{"compound": "Al₂CuSbO₆", "space_group": "P-1", "method": "r2SCAN+rVV10", "calculated energy band gap [eV]": 0.4}
{"compound": "ordered Sr₀.₅Ca₀.₅GeO₃", "space_group": "Pmn2₁", "method": "r2SCANh", "calculated energy band gap [eV]": 3.0}
{"compound": "B₃O₃N", "space_group": "R32", "method": "HSE06 hybrid DFT", "calculated energy band gap [eV]": 5.9}
{"compound": "Li4AgO3", "space_group": "Pmmm", "method": "HSE06 hybrid DFT", "calculated energy band gap [eV]": 2.1}
{"compound": "BeTe₂O₃F₄", "space_group": "Pmn2₁", "method": "G0W0 with spin-orbit coupling", "calculated energy band gap [eV]": 6.4}
{"compound": "ordered In₀.₅Ga₀.₅VO₃", "space_group": "C2/m", "method": "r2SCAN+U", "calculated energy band gap [eV]": 1.2}
{"compound": "CuMn2WN4", "space_group": "I-4", "method": "r2SCAN meta-GGA", "calculated energy band gap [eV]": 0.0}
{"compound": "NiCoMn₂As₂", "space_group": "R3m", "method": "r2SCAN meta-GGA", "calculated energy band gap [eV]": 0.0}
{"compound": "SnBi₂O₆", "space_group": "P312", "method": "HSE06 hybrid DFT", "calculated energy band gap [eV]": 2.1}
{"compound": "TiCrF₇", "space_group": "C222₁", "method": "r2SCAN+U+rVV10", "calculated energy band gap [eV]": 3.5}
{"compound": "thiospinel Rh₂CoS₄", "method": "HSE06 hybrid DFT", "calculated energy band gap [eV]": 1.4}
{"compound": "Mn₃SiO₈", "space_group": "C2/m", "method": "r2SCAN meta-GGA", "calculated energy band gap [eV]": 1.2}